{"formula": "pair of neutral S and Ru atoms in vacuum", "case": "b = 0 trajectory on the lowest electronic state found, as a function of relative translational energy", "xc": "scalar-relativistic ωB97M-V", "remark": "not checked against measurements", "r_min(E = 1000 eV) [Å]": 0.544, "r_min(E = 3000 eV) [Å]": 0.3721}
{"formula": "N–N pair (neutral atoms, isolated)", "case": "b = 0 trajectory on the lowest electronic state found, as a function of relative translational energy", "xc": "scalar-relativistic ωB97M-V", "remark": "not checked against measurements", "r_min(E = 1000 eV) [Å]": 0.2187, "r_min(E = 3000 eV) [Å]": 0.119}
{"formula": "pair of neutral As and Rb atoms in vacuum", "case": "b = 0 trajectory on the lowest electronic state found, as a function of relative translational energy", "xc": "scalar-relativistic r²SCAN", "remark": "not checked against measurements", "r_min(E = 1 eV) [Å]": 2.269, "r_min(E = 3 eV) [Å]": 2.014, "r_min(E = 10 eV) [Å]": 1.696, "r_min(E = 30 eV) [Å]": 1.414, "r_min(E = 100 eV) [Å]": 1.109, "r_min(E = 300 eV) [Å]": 0.844}
{"formula": "pair of neutral Fe and Ir atoms in vacuum", "case": "b = 0 trajectory on the lowest electronic state found, as a function of relative translational energy", "xc": "scalar-relativistic r²SCAN", "remark": "not checked against measurements; lacks spin-orbit coupling, which matters here", "r_min(E = 1 eV) [Å]": 1.649, "r_min(E = 3 eV) [Å]": 1.591, "r_min(E = 10 eV) [Å]": 1.461, "r_min(E = 30 eV) [Å]": 1.279, "r_min(E = 100 eV) [Å]": 1.060}
{"formula": "pair of neutral S and Cu atoms in vacuum", "case": "b = 0 trajectory on the lowest electronic state found, as a function of relative translational energy", "xc": "scalar-relativistic Hartree-Fock", "remark": "not checked against measurements", "r_min(E = 1 eV) [Å]": 1.692, "r_min(E = 3 eV) [Å]": 1.599, "r_min(E = 10 eV) [Å]": 1.394, "r_min(E = 30 eV) [Å]": 1.153, "r_min(E = 100 eV) [Å]": 0.888, "r_min(E = 300 eV) [Å]": 0.688}
{"formula": "pair of neutral Ne and Pb atoms in vacuum", "case": "b = 0 trajectory on the lowest electronic state found, as a function of relative translational energy", "xc": "scalar-relativistic PBE0", "remark": "not checked against measurements", "r_min(E = 300 eV) [Å]": 0.769, "r_min(E = 1000 eV) [Å]": 0.540, "r_min(E = 3000 eV) [Å]": 0.3687}
{"formula": "pair of neutral Mn and As atoms in vacuum", "case": "b = 0 trajectory on the lowest electronic state found, as a function of relative translational energy", "xc": "scalar-relativistic PBE0", "remark": "not checked against measurements", "r_min(E = 1 eV) [Å]": 1.811, "r_min(E = 3 eV) [Å]": 1.697, "r_min(E = 10 eV) [Å]": 1.498, "r_min(E = 30 eV) [Å]": 1.273, "r_min(E = 100 eV) [Å]": 1.009, "r_min(E = 300 eV) [Å]": 0.779}
{"formula": "pair of neutral C and I atoms in vacuum", "case": "b = 0 trajectory on the lowest electronic state found, as a function of relative translational energy", "xc": "scalar-relativistic CCSD(T)", "remark": "not checked against measurements", "r_min(E = 1000 eV) [Å]": 0.4374, "r_min(E = 3000 eV) [Å]": 0.2762}
{"formula": "pair of neutral Br and In atoms in vacuum", "case": "b = 0 trajectory on the lowest electronic state found, as a function of relative translational energy", "xc": "scalar-relativistic r²SCAN", "remark": "not checked against measurements", "r_min(E = 1 eV) [Å]": 1.880, "r_min(E = 3 eV) [Å]": 1.810, "r_min(E = 10 eV) [Å]": 1.651, "r_min(E = 30 eV) [Å]": 1.432, "r_min(E = 100 eV) [Å]": 1.151, "r_min(E = 300 eV) [Å]": 0.912}
{"formula": "pair of neutral Al and Tc atoms in vacuum", "case": "b = 0 trajectory on the lowest electronic state found, as a function of relative translational energy", "xc": "scalar-relativistic Hartree-Fock", "remark": "not checked against measurements", "r_min(E = 1 eV) [Å]": 2.075, "r_min(E = 3 eV) [Å]": 1.851, "r_min(E = 10 eV) [Å]": 1.561, "r_min(E = 30 eV) [Å]": 1.295, "r_min(E = 100 eV) [Å]": 1.008, "r_min(E = 300 eV) [Å]": 0.750}
{"formula": "pair of neutral B and Fe atoms in vacuum", "case": "b = 0 trajectory on the lowest electronic state found, as a function of relative translational energy", "xc": "scalar-relativistic ωB97M-V", "remark": "not checked against measurements", "r_min(E = 1 eV) [Å]": 1.296, "r_min(E = 3 eV) [Å]": 1.210, "r_min(E = 10 eV) [Å]": 1.058, "r_min(E = 30 eV) [Å]": 0.882, "r_min(E = 100 eV) [Å]": 0.677, "r_min(E = 300 eV) [Å]": 0.4962}
{"formula": "pair of neutral Al and Ru atoms in vacuum", "case": "b = 0 trajectory on the lowest electronic state found, as a function of relative translational energy", "xc": "scalar-relativistic MP2", "remark": "not checked against measurements", "r_min(E = 3000 eV) [Å]": 0.345}
{"formula": "pair of neutral Y and Bi atoms in vacuum", "case": "b = 0 trajectory on the lowest electronic state found, as a function of relative translational energy", "xc": "scalar-relativistic ωB97M-V", "remark": "not checked against measurements; lacks spin-orbit coupling, which matters here", "r_min(E = 1 eV) [Å]": 2.200, "r_min(E = 3 eV) [Å]": 2.088, "r_min(E = 10 eV) [Å]": 1.872, "r_min(E = 30 eV) [Å]": 1.602, "r_min(E = 100 eV) [Å]": 1.279}
{"formula": "pair of neutral Sc and Sb atoms in vacuum", "case": "b = 0 trajectory on the lowest electronic state found, as a function of relative translational energy", "xc": "scalar-relativistic Hartree-Fock", "remark": "not checked against measurements", "r_min(E = 1 eV) [Å]": 2.356, "r_min(E = 3 eV) [Å]": 2.118, "r_min(E = 10 eV) [Å]": 1.789, "r_min(E = 30 eV) [Å]": 1.480, "r_min(E = 100 eV) [Å]": 1.151, "r_min(E = 300 eV) [Å]": 0.861}
{"formula": "pair of neutral N and In atoms in vacuum", "case": "b = 0 trajectory on the lowest electronic state found, as a function of relative translational energy", "xc": "scalar-relativistic CCSD(T)", "remark": "not checked against measurements", "r_min(E = 1000 eV) [Å]": 0.4444, "r_min(E = 3000 eV) [Å]": 0.2853}
{"formula": "pair of neutral S and Ca atoms in vacuum", "case": "b = 0 trajectory on the lowest electronic state found, as a function of relative translational energy", "xc": "scalar-relativistic MP2", "remark": "not checked against measurements; less sure, as one determinant describes the pair poorly", "r_min(E = 30 eV) [Å]": 1.234}
{"formula": "pair of neutral H and Ga atoms in vacuum", "case": "b = 0 trajectory on the lowest electronic state found, as a function of relative translational energy", "xc": "scalar-relativistic r²SCAN", "remark": "not checked against measurements", "r_min(E = 1000 eV) [Å]": 0.1628, "r_min(E = 3000 eV) [Å]": 0.0828}
{"formula": "an isolated pair of neutral C and Ir atoms", "case": "lowest electronic state found, head-on collision, by centre-of-mass energy", "xc": "scalar-relativistic ωB97M-V", "remark": "not checked against measurements", "r_min(E = 300 eV) [Å]": 0.647, "r_min(E = 1000 eV) [Å]": 0.4451, "r_min(E = 3000 eV) [Å]": 0.2967}
{"formula": "pair of neutral Hf and Bi atoms in vacuum", "case": "b = 0 trajectory on the lowest electronic state found, as a function of relative translational energy", "xc": "scalar-relativistic Hartree-Fock", "remark": "not checked against measurements", "r_min(E = 300 eV) [Å]": 1.037, "r_min(E = 1000 eV) [Å]": 0.784, "r_min(E = 3000 eV) [Å]": 0.591}
{"formula": "pair of neutral Mn and Mo atoms in vacuum", "case": "b = 0 trajectory on the lowest electronic state found, as a function of relative translational energy", "xc": "scalar-relativistic ωB97M-V", "remark": "not checked against measurements", "r_min(E = 1 eV) [Å]": 1.907, "r_min(E = 3 eV) [Å]": 1.621, "r_min(E = 10 eV) [Å]": 1.397, "r_min(E = 30 eV) [Å]": 1.212, "r_min(E = 100 eV) [Å]": 0.992, "r_min(E = 300 eV) [Å]": 0.794}
{"formula": "pair of neutral Ar and Pb atoms in vacuum", "case": "b = 0 trajectory on the lowest electronic state found, as a function of relative translational energy", "xc": "scalar-relativistic Hartree-Fock", "remark": "not checked against measurements", "r_min(E = 300 eV) [Å]": 0.884, "r_min(E = 1000 eV) [Å]": 0.635, "r_min(E = 3000 eV) [Å]": 0.4431}
{"formula": "pair of neutral Cr and Lu atoms in vacuum", "case": "b = 0 trajectory on the lowest electronic state found, as a function of relative translational energy", "xc": "scalar-relativistic MP2", "remark": "not checked against measurements", "r_min(E = 100 eV) [Å]": 1.024, "r_min(E = 300 eV) [Å]": 0.826, "r_min(E = 1000 eV) [Å]": 0.619, "r_min(E = 3000 eV) [Å]": 0.4473}
{"formula": "pair of neutral He and Si atoms in vacuum", "case": "b = 0 trajectory on the lowest electronic state found, as a function of relative translational energy", "xc": "scalar-relativistic MP2", "remark": "not checked against measurements", "r_min(E = 1000 eV) [Å]": 0.1648, "r_min(E = 3000 eV) [Å]": 0.0822}
{"formula": "pair of neutral V and Ni atoms in vacuum", "case": "b = 0 trajectory on the lowest electronic state found, as a function of relative translational energy", "xc": "scalar-relativistic LDA", "remark": "not checked against measurements", "r_min(E = 1 eV) [Å]": 1.445, "r_min(E = 3 eV) [Å]": 1.388, "r_min(E = 10 eV) [Å]": 1.268, "r_min(E = 30 eV) [Å]": 1.110, "r_min(E = 100 eV) [Å]": 0.901, "r_min(E = 300 eV) [Å]": 0.701}
{"formula": "pair of neutral Ca and Lu atoms in vacuum", "case": "b = 0 trajectory on the lowest electronic state found, as a function of relative translational energy", "xc": "scalar-relativistic ωB97M-V", "remark": "not checked against measurements", "r_min(E = 1 eV) [Å]": 2.538, "r_min(E = 3 eV) [Å]": 2.135, "r_min(E = 10 eV) [Å]": 1.722, "r_min(E = 30 eV) [Å]": 1.399, "r_min(E = 100 eV) [Å]": 1.081, "r_min(E = 300 eV) [Å]": 0.835}
{"formula": "an isolated pair of neutral Sc and Br atoms", "case": "lowest electronic state found, head-on collision, by centre-of-mass energy", "xc": "scalar-relativistic PBE0", "remark": "not checked against measurements", "r_min(E = 1000 eV) [Å]": 0.543, "r_min(E = 3000 eV) [Å]": 0.3765}
{"formula": "pair of neutral H and Mn atoms in vacuum", "case": "b = 0 trajectory on the lowest electronic state found, as a function of relative translational energy", "xc": "scalar-relativistic CCSD(T)", "remark": "not checked against measurements", "r_min(E = 10 eV) [Å]": 0.840, "r_min(E = 30 eV) [Å]": 0.632, "r_min(E = 100 eV) [Å]": 0.432, "r_min(E = 300 eV) [Å]": 0.2828, "r_min(E = 1000 eV) [Å]": 0.1503, "r_min(E = 3000 eV) [Å]": 0.0733}
{"formula": "an isolated pair of neutral Li and Cs atoms", "case": "lowest electronic state found, head-on collision, by centre-of-mass energy", "xc": "scalar-relativistic ωB97M-V", "remark": "not checked against measurements", "r_min(E = 1000 eV) [Å]": 0.3445, "r_min(E = 3000 eV) [Å]": 0.2094}
{"formula": "pair of neutral Sc and Os atoms in vacuum", "case": "b = 0 trajectory on the lowest electronic state found, as a function of relative translational energy", "xc": "scalar-relativistic CCSD(T)", "remark": "not checked against measurements; lacks spin-orbit coupling, which matters here", "r_min(E = 1 eV) [Å]": 1.610, "r_min(E = 3 eV) [Å]": 1.551, "r_min(E = 10 eV) [Å]": 1.433, "r_min(E = 30 eV) [Å]": 1.272, "r_min(E = 100 eV) [Å]": 1.052}
{"formula": "pair of neutral Y and La atoms in vacuum", "case": "b = 0 trajectory on the lowest electronic state found, as a function of relative translational energy", "xc": "scalar-relativistic Hartree-Fock", "remark": "not checked against measurements", "r_min(E = 3 eV) [Å]": 2.208, "r_min(E = 10 eV) [Å]": 1.904, "r_min(E = 30 eV) [Å]": 1.604, "r_min(E = 100 eV) [Å]": 1.276, "r_min(E = 300 eV) [Å]": 0.981, "r_min(E = 1000 eV) [Å]": 0.708}
{"formula": "pair of neutral H and Ca atoms in vacuum", "case": "b = 0 trajectory on the lowest electronic state found, as a function of relative translational energy", "xc": "scalar-relativistic MP2", "remark": "not checked against measurements", "r_min(E = 1 eV) [Å]": 1.361, "r_min(E = 3 eV) [Å]": 1.218, "r_min(E = 10 eV) [Å]": 0.952, "r_min(E = 30 eV) [Å]": 0.679, "r_min(E = 100 eV) [Å]": 0.4449, "r_min(E = 300 eV) [Å]": 0.2725}
{"formula": "pair of neutral Re and Pb atoms in vacuum", "case": "b = 0 trajectory on the lowest electronic state found, as a function of relative translational energy", "xc": "scalar-relativistic ωB97M-V", "remark": "not checked against measurements", "r_min(E = 300 eV) [Å]": 1.038, "r_min(E = 1000 eV) [Å]": 0.789, "r_min(E = 3000 eV) [Å]": 0.594}